wurtzite GaN in P63mc, F on N's site, charge +1, spin 1/2, about Cs symmetry, nucleus: N with 4 Ga at 1.91 to 1.97 Å, 3.77 Å from the atom with the most spin, mean of 2 alike by HSE06 hybrid DFT (remark: this charge is never the stable one) => smallest-magnitude principal value of the ¹⁴N hyperfine tensor 6.11 MHz, ¹⁴N principal hyperfine coupling constant (middle by magnitude) 6.14 MHz, ¹⁴N hyperfine A-tensor eigenvalue with the largest absolute value 8.31 MHz, core-polarization contribution to the ¹⁴N isotropic hyperfine coupling constant -0.52 MHz
2H-AlN, C_Al defect, charge -2, spin 1/2, about Cs symmetry, nucleus: N with 1 C at 1.53 Å and 3 Al at 1.88 to 1.95 Å, 1.53 Å from the atom with the most spin, mean of 2 alike by HSE06 hybrid DFT (remark: this charge is never the stable one) => smallest-magnitude principal value of the ¹⁴N hyperfine tensor -1.79 MHz, ¹⁴N principal hyperfine coupling constant (middle by magnitude) -2.91 MHz, ¹⁴N hyperfine A-tensor eigenvalue with the largest absolute value 7.38 MHz, core-polarization contribution to the ¹⁴N isotropic hyperfine coupling constant -2.27 MHz
beta-Si3N4 in P6_3/m, C_i defect, charge 0, spin 1, about Cs symmetry, nucleus: N with 3 Si at 1.71 to 1.73 Å, 3.92 Å from the atom with the most spin by HSE06 hybrid DFT => smallest-magnitude principal value of the ¹⁴N hyperfine tensor 2.02 MHz, ¹⁴N principal hyperfine coupling constant (middle by magnitude) 2.05 MHz, ¹⁴N hyperfine A-tensor eigenvalue with the largest absolute value 3.36 MHz, core-polarization contribution to the ¹⁴N isotropic hyperfine coupling constant -0.30 MHz